Simulation summary

Formula; System; Functional; Remark; Result
amorphous InZnO_x (In/Zn = 2/1); O atom (of those within 4 Å) whose 1s level changes most at an O vacancy (charge +2); DFT (r2SCAN); "such values missed their lab check; a learned potential made the glass; some sites aren't minima in HSE06; some sites include a lasting rearrangement of the glass"; "mean abs(C_Q) of ¹⁷O over 35 sites 3.15 MHz; lowest absolute value of C_Q(¹⁷O) across 35 sites 1.38 MHz; ¹⁷O NMR quadrupolar coupling magnitude abs(C_Q), highest of 35 sites 5.98 MHz; ¹⁷O NQCC (C_Q) magnitude scatter (1σ, N = 35 sites) 1.29 MHz; ¹⁷O NMR quadrupolar coupling magnitude abs(C_Q), averaged over the 4 sites with 2 O–In and 1 O–Zn bonds each 5.20 MHz; ¹⁷O NMR quadrupolar coupling magnitude abs(C_Q), averaged over the 3 sites with 2 O–In and 2 O–Zn bonds each 2.12 MHz"
InGaZnO4 in the amorphous state; O atom (of those within 4 Å) whose 1s level changes most at an O vacancy (charge +2); DFT (r2SCAN); "such values missed their lab check; a learned potential made the glass; some sites include a lasting rearrangement of the glass"; "mean abs(C_Q) of ¹⁷O over 71 sites 3.71 MHz; lowest absolute value of C_Q(¹⁷O) across 71 sites 0.98 MHz; ¹⁷O NMR quadrupolar coupling magnitude abs(C_Q), highest of 71 sites 6.93 MHz; ¹⁷O NQCC (C_Q) magnitude scatter (1σ, N = 71 sites) 1.45 MHz; ¹⁷O NMR quadrupolar coupling magnitude abs(C_Q), averaged over the 5 sites with 2 O–In and 1 O–Ga bonds each 4.79 MHz"
amorphous In-Ga oxide (In:Ga = 1:5); "O atom (of those within 4 Å) whose 1s level changes most at an O vacancy holding one H (charge -1; with two electrons trapped on metals)"; HSE06 on r²SCAN geometries; "such values missed their lab check; a learned potential made the glass; some sites may ionize in a larger cell; some sites aren't minima in HSE06; some sites include a lasting rearrangement of the glass; most sites are probably less stable than at charge +1"; "mean abs(C_Q) of ¹⁷O over 29 sites 5.01 MHz; lowest absolute value of C_Q(¹⁷O) across 29 sites 2.78 MHz; ¹⁷O NMR quadrupolar coupling magnitude abs(C_Q), highest of 29 sites 6.72 MHz; ¹⁷O NQCC (C_Q) magnitude scatter (1σ, N = 29 sites) 1.07 MHz; mean magnitude of the nuclear quadrupole coupling constant C_Q of ¹⁷O over the 12 sites bonded to 3 Ga 5.48 MHz; ¹⁷O NMR quadrupolar coupling magnitude abs(C_Q), averaged over the 10 sites with 1 O–In and 2 O–Ga bonds each 5.15 MHz"
amorphous In-Ga-Zn-O (In:Ga:Zn = 10:1:1); hydroxyl's O at interstitial H (charge +1); HSE06 on r²SCAN geometries; "such values missed their lab check; a learned potential made the glass; some sites aren't minima in HSE06; some sites include a lasting rearrangement of the glass"; "mean abs(C_Q) of ¹⁷O over 28 sites 5.51 MHz; lowest absolute value of C_Q(¹⁷O) across 28 sites 3.38 MHz; ¹⁷O NMR quadrupolar coupling magnitude abs(C_Q), highest of 28 sites 7.50 MHz; ¹⁷O NQCC (C_Q) magnitude scatter (1σ, N = 28 sites) 1.08 MHz; mean magnitude of the nuclear quadrupole coupling constant C_Q of ¹⁷O over the 6 sites bonded to 2 In 6.37 MHz; ¹⁷O NMR quadrupolar coupling magnitude abs(C_Q), averaged over the 7 sites with 2 O–In and 1 O–Zn bonds each 5.42 MHz"
amorphous GaZnO_x (Ga/Zn = 2/1); O atom (of those within 4 Å) whose 1s level changes most at an O vacancy holding two H (charge 0); HSE06 on r²SCAN geometries; "such values missed their lab check; a learned potential made the glass"; "mean abs(C_Q) of ¹⁷O over 8 sites 4.06 MHz; lowest absolute value of C_Q(¹⁷O) across 8 sites 2.30 MHz; ¹⁷O NMR quadrupolar coupling magnitude abs(C_Q), highest of 8 sites 6.43 MHz; ¹⁷O NQCC (C_Q) magnitude scatter (1σ, N = 8 sites) 1.61 MHz"
amorphous In-Ga-Zn oxide (In:Ga:Zn = 4:1:1); hydroxyl's O at an O vacancy holding two H (charge +2); LAK on r²SCAN geometries; "such values missed their lab check; a learned potential made the glass; some sites aren't minima in HSE06; some sites include a lasting rearrangement of the glass"; "mean abs(C_Q) of ¹⁷O over 7 sites 5.51 MHz; lowest absolute value of C_Q(¹⁷O) across 7 sites 3.67 MHz; ¹⁷O NMR quadrupolar coupling magnitude abs(C_Q), highest of 7 sites 6.43 MHz; ¹⁷O NQCC (C_Q) magnitude scatter (1σ, N = 7 sites) 0.92 MHz"
amorphous GaZnO_x (Ga/Zn = 1/5); O atom (of those within 4 Å) whose 1s level changes most at an O vacancy holding two H (charge 0); DFT (r2SCAN); "such values missed their lab check; a learned potential made the glass; most sites include a lasting rearrangement of the glass"; "mean abs(C_Q) of ¹⁷O over 8 sites 3.82 MHz; lowest absolute value of C_Q(¹⁷O) across 8 sites 1.32 MHz; ¹⁷O NMR quadrupolar coupling magnitude abs(C_Q), highest of 8 sites 5.45 MHz; ¹⁷O NQCC (C_Q) magnitude scatter (1σ, N = 8 sites) 1.37 MHz; ¹⁷O NMR quadrupolar coupling magnitude abs(C_Q), averaged over the 3 sites with 1 O–Ga and 2 O–Zn bonds each 4.63 MHz; mean magnitude of the nuclear quadrupole coupling constant C_Q of ¹⁷O over the 3 sites bonded to 3 Zn 4.37 MHz"
amorphous In-Ga-Zn-O (In:Ga:Zn = 5:1:3); O atom (of those within 4 Å) whose 1s level changes most at an O vacancy holding two H (charge 0); DFT (r2SCAN); "such values missed their lab check; a learned potential made the glass; some sites include a lasting rearrangement of the glass"; "mean abs(C_Q) of ¹⁷O over 6 sites 3.24 MHz; lowest absolute value of C_Q(¹⁷O) across 6 sites 1.80 MHz; ¹⁷O NMR quadrupolar coupling magnitude abs(C_Q), highest of 6 sites 4.71 MHz; ¹⁷O NQCC (C_Q) magnitude scatter (1σ, N = 6 sites) 1.21 MHz"